DFT-r2SCAN predicts that a (01-11) slab of trigonal Zr3Co [No. 164] has an E_vac − E_F of 3.61 eV.

DFT-r2SCAN predicts that monoclinic Gd24YGa7O48 [No. 8] has a modulus of rigidity of 59 GPa and a Young's modulus E of 155 GPa.